Computed values

zinc-blende copper(I) bromide, +2% axial strain in the [111] direction by GGA-PBEsol → lattice constant a 5.598 Å, density 5.432 g/cm³, mean distance to the nearest neighbour 2.421 Å, shortest distance from Br to its first shell of neighbours 2.421 Å, longest distance from Br to its first shell of neighbours 2.426 Å [experiment: unstrained CuBr (cubic, F-43m): a = 5.68 Å; unstrained CuBr (sphalerite, F-43m): density 5.26 g/cm³ (shock-synthesized, metastable contracted cell)]
rutile-type manganese(II) fluoride, biaxially strained by +2.4% in the (001) plane by SCAN (remark: not the ground state) → net moment 1.67 μB per atom
orthorhombic GeZr2TiO8 in C222 by MACE-MPA-0 (machine-learned potential) → energy of formation -2.94 eV per atom
ordered WSe1.5Te0.5, 2D sheet by r²SCAN+SOC → mean electron mass 0.45 electron masses